Calculated properties

At the level of a mean-field microkinetic model on rev-vdW-DF2 (worse than guessing on published processes), W deposition on an W(110) substrate by thermal ALD with sequential exposures to WCl$_{5}$ and then CH$_{3}$CH$_{2}$OH (doses: 10 Pa for 2 s then 100 Pa for 10 s, with 5 s purges) (remark: this model missed its lab check; no growth of W, with solid WC favoured; that may be false, as this functional puts deposition too far uphill) shows a net growth per cycle (GPC) of W at 400 °C of 0.00 atoms/nm².